Computed values

Q: What does PBE+D3(BJ) give for a sheet of In2SeS (space group R3m, no. 160) (layer number N = 1)?
A: The cleaving energy is 0.30 J m⁻².

Q: What does PET-MAD-S 1.6+D3(BJ) (machine-learned potential) give for a sheet of rhombohedral MoS2 (number of layers: 4)?
A: The cleaving energy is 0.49 J m⁻².

Task: estimate the SevenNet-0+D3(BJ) (machine-learned potential) result for a sheet of Bi2O2ClBr (space group P21/m) (1 layer).
Answer: cleaving energy 0.37 J m⁻²

Task: estimate the LDA result for a sheet of β-ZrNCl (layer number N = 1).
Answer: cleaving energy 0.22 J m⁻²

Task: estimate the PBE+D3(BJ) result for a sheet of Sc2Te3 (space group R-3m) (2 layers).
Answer: cleaving energy 0.45 J m⁻²

Q: What does PBE+D3(BJ) give for a sheet of MgCuClBr3 (space group Cm, no. 8) (layer number N = 1)?
A: The cleaving energy is 0.22 J m⁻².

Q: What does PET-MAD-S 1.6+D3(BJ) (machine-learned potential) give for a sheet of Pt4Tl2Bi3I3 (space group Cm, no. 8) (number of layers: 2)?
A: The cleaving energy is 0.45 J m⁻².

Task: estimate the PBE+D3(BJ) result for a sheet of h-GaTe (layer number N = 1).
Answer: cleaving energy 0.31 J m⁻²

Q: What does r2SCAN+D3(BJ) give for a sheet of MoSeS (space group C2/m) (2 layers)?
A: The cleaving energy is 0.45 J m⁻².

Task: estimate the PET-MAD-S 1.6+D3(BJ) (machine-learned potential) result for a sheet of In4Se3S (space group Cm, no. 8) (number of layers: 2).
Answer: cleaving energy 0.31 J m⁻²

Q: What does PBE+D3(BJ) give for a sheet of MoSeTe (space group P6_3mc, no. 186) (number of layers: 4)?
A: The cleaving energy is 0.70 J m⁻².

Task: estimate the r2SCAN+D3(BJ) result for a sheet of Ga2SeS (space group C2/m, no. 12) (layer number N = 1).
Answer: cleaving energy 0.26 J m⁻²